an N vacancy near the interface of Si3N4 on the polar faces of GaN, 5.3 Å into the amorphous Si3N4 from interface 2, the N face, (000-1), of GaN against Si3N4, at a site bonded to 3 Si
functional: TASK
remark: one site in one model; shallow levels aren't counted; includes a wider rearrangement of the stack; the defect moves or rebonds away from this site
stable charge with the Fermi level at the VBM of GaN: 3 e
stable charge with the Fermi level at the CBM of GaN: -1 e

Ga vacancy near the interface of Al2O3 on GaN(0001), 4.2 Å into GaN from interface 2, N-face GaN (000-1) / Al2O3, 4-fold N coordination
functional: r2SCAN
remark: one site in one model; shallow levels aren't counted; the defect moves or rebonds away from this site; includes a wider rearrangement of the stack
stable charge with the Fermi level at the VBM of GaN: 3 e
stable charge with the Fermi level at the CBM of GaN: -3 e

H interstitial defect near the Al2SiO5–GaN(0001) interface, 5.1 Å into the GaN from interface 2, the N face, (000-1), of GaN against Al2SiO5, bonded to 1 Ga + 1 N at charge +1, bonded to 3 Ga at charge -1
functional: HSE06
remark: one site in one model; shallow levels aren't counted
stable charge with the Fermi level at the VBM of GaN: 1 e
stable charge with the Fermi level at the CBM of GaN: -1 e

V_O near the SiO2/GaN interface on the polar faces of GaN, SiO2/GaN interface #1 (Ga-polar, (0001)), 1.2 Å on the amorphous SiO2 side, bonded to 1Ga+1Si
functional: HSE06
remark: one site in one model; shallow levels aren't counted
stable charge with the Fermi level at the VBM of GaN: 2 e
stable charge with the Fermi level at the CBM of GaN: 0.00 e

near-interface Ga dangling bond with three N back-bonds at HfO2/GaN(0001), 0.7 Å from the HfO2/Ga-face GaN(0001) interface (interface 1), on the GaN side
functional: HISS
remark: one site in one model; shallow levels aren't counted
stable charge with the Fermi level at the VBM of GaN: 1 e
stable charge with the Fermi level at the CBM of GaN: -1 e

interstitial hydrogen close to the interface between pseudomorphic Al0.25Ga0.75N and GaN(0001), 5.2 Å into the Al0.25Ga0.75N from interface 2, the N face, (000-1), of GaN against Al0.25Ga0.75N, bonded to 1 Ga + 1 N at charge +1, bonded to 3 Ga at charge -1
functional: HSE06
remark: one site in one model; shallow levels aren't counted
stable charge with the Fermi level at the VBM of GaN: 1 e
stable charge with the Fermi level at the CBM of GaN: -1 e